At the HSE06 level, a sulfur dopant on an oxygen site (site 1 of 4) in orthorhombic MgSiO₃ (space group No. 44) (on 1 of 18 sublattice sites) shows a calculated widest gap near the Fermi level of 4.801 eV and a calculated gap between filled and empty levels of 4.801 eV. Measurements on undoped MgSiO3 (enstatite, Pbca) find a band gap of 8.8 eV (300 K, normal-incidence specular reflectance). According to GGA-PBEsol, the (112̄0) surface of trigonal HfTiCrN₃ (space group No. 156) (9.2 Å thick layer) (remark: not the ground state) has a surface energy of 2.66 J/m2. According to PET-MAD-S 1.6+D3(BJ) (machine-learned potential), a cesium dopant on a rubidium site in orthorhombic Cu₂RbI₃ (space group No. 62) (on 1 of 8 sublattice sites) has a substitution energy of -0.10 eV. According to r²SCAN+rVV10, Co substituting for Ni in B20 NiSi (space group P213) (6.25% Co) has a density of states within about 0.4 eV of the Fermi level of 0.316 states/eV per atom. At the vdW-DF3-opt2 level, the (311) surface of cubic CaF₂ (space group No. 225) (21.2 Å thick layer) shows a calculated smallest direct gap of 5.599 eV. In the lab, bulk CaF2 (fluorite, Fm-3m) shows a smallest direct gap of 11.7 eV (single crystal, Γ15-Γ1 interband transition, above exciton peak, reflection spectra). At the GGA-PBEsol level, Mg substituting for Ca in CaWO4 (space group C2/c) (1 in 4) (remark: doubtful: it relaxed to a cell whose proportions differ from the given one's by over 8%) shows a substitution energy of 2.13 eV. At the optB88-vdW level, an antimony dopant on a tellurium site in monoclinic Mg₃Se₂Te (space group No. 9) (on 1 of 8 sublattice sites) shows a calculated widest gap near the Fermi level of 1.401 eV and a calculated gap between filled and empty levels of 0.344 eV. According to PET-OMat-S (machine-learned potential), trigonal Cd₂EuSb₂ (space group No. 164) has a volume of 30.4 Å³/atom. At the r²SCAN level, the (110) surface of Fe2Al (space group I41/amd) (7.6 Å film) shows a calculated band gap of 0.00 eV. According to vdW-DF2, the (100) surface of Be2SnGeP4 (space group I-4) (7.9 Å film) (remark: doubtful: the cells may differ in a second way, such as a distortion that only some of them made, so their differences needn't come from the stated change) has a calculated band gap of 0.00 eV. At the GGA-PBEsol level, a cadmium dopant on a gold site in monoclinic Zn₃AuCa (space group No. 15) (on 1 of 6 sublattice sites) shows a density of states within about 0.4 eV of the Fermi level of 0.440 states/eV per atom. According to PET-OMat-S (machine-learned potential), the (101̄1) surface of hexagonal Co₆ScGe₄Si₂ (space group No. 191) (11.2 Å thick layer) has a surface energy of 1.62 J/m2. According to GGA-PBEsol, the (110) surface of tetragonal CrGeO₄ (space group No. 109) (8.8 Å thick layer) has a magnetic moment of 0.33 μB/atom. At the optPBE-vdW level, neutral antisite nickel on the palladium sublattice in trigonal InNi₂PdSb (space group No. 156) (30-site supercell, all Δμ = 0 relative to the elemental phases) (remark: doubtful: it includes the strain energy of another functional's geometry) shows a formation energy of 0.46 eV. At the optB88-vdW level, a (001) thin film of Cu₅Ag₄ (parent-cubic {531} orientation, thickness of about 12 Å, with replacement of the outermost silver by platinum) shows a calculated band gap of 0.00 eV. According to PBEsol+DMFT, triclinic RuSi₄P₄ (space group No. 1) has a largest lasting moment of a d shell in the paramagnet of 0.027 μB and a largest instantaneous moment of a d shell of 1.350 μB. At the SevenNet-l3i5 (machine-learned potential) level, Cs2TaBr2I4 (space group C2/m) shows a shear modulus (Hill average) of 3.30 GPa, a Young's modulus (Hill average) of 8.72 GPa, an elastic constant C11 of 12.69 GPa, an elastic constant C12 of 4.77 GPa, an elastic constant C13 of 6.81 GPa and an elastic constant C33 of 11.88 GPa. According to PET-OMat-S (machine-learned potential), monoclinic Hf₄S (space group No. 13) (remark: without LO-TO splitting) has a highest zone-center phonon of 370 cm-1. According to PET-OMat-S+D3(BJ) (machine-learned potential), monoclinic RuFe₅Ti₃SiGe₂ (space group No. 8) has a bulk modulus of 231 GPa. According to LDA, neutral antisite aluminum on the germanium sublattice in tetragonal AlFe₂Ge (space group No. 123) (32-atom simulation cell) (remark: doubtful) has a net spin moment of the cell of 2.739 μB. At the GGA-PBEsol level, a neutral Hf vacancy in HfNi7As2 (space group I4/mmm) (50-atom cell) shows a density of states within about 0.4 eV of the Fermi level of 0.543 states/eV per atom. According to optB88-vdW, the (100) surface of monoclinic Zn₃Ag₂Au₆ (space group No. 12) (9.2 Å thick layer) has a work function of 4.93 eV. At the HSE03 level, the (112̄0) surface of rhombohedral InAgSe₂ (space group No. 160) (8.6 Å thick layer) shows a calculated band gap of 1.36 eV. Measurements on bulk InAgSe2 (chalcopyrite, I-42d) find a band gap of 1.24 eV (300 K). At the HSE06 level, tetragonal Co₂CaB₂N (space group No. 139) (remark: doubtful: it includes the strain energy of another functional's geometry) shows a formation energy of -0.44 eV/atom.